Calculated properties

When an ordered monolayer of the phosphonic acid C18H39O3P (R-PO(OH)2 → RPO3* + H2, R = octadecyl) on clean Al(111) (4.15 molecules/nm², 2 per cell) is calculated with rev-vdW-DF2 (remark: not checked against measurements), the work function of the uncoated surface is 4.25 eV. When an ordered monolayer of the phosphonic acid C6H7O3P (R-PO(OH)2 → RPO3H* + ½ H2, R = phenyl) on clean Ir(111) (5.24 molecules/nm², 2 per cell) is calculated with optB88-vdW on rev-vdW-DF2 geometries (remark: not checked against measurements; noisy by about 0.05 eV), the work function of the uncoated surface is 5.77 eV.